[r2SCAN] SmPdTl (P-62m): DOS at EF = 0.73 per eV per atom
[r2SCAN] AgAu2Zn6 (C2/m): DOS at EF = 0.28 per eV per atom